Computed values

crystal & system & functional & remark & lowest-energy charge state throughout the monolayer MoS₂ gap [e] \\
\hline
interstitially incorporated H close to where an amorphous Al₂O₃ film meets a single layer of MoS₂ & on the a-Al₂O₃ side, 0.4 Å from interface 1, bonds: 1 O at charge +1, 1 S at charge -1 & r2SCAN+rVV10 & one site in one model; shallow levels aren't counted & 1 \\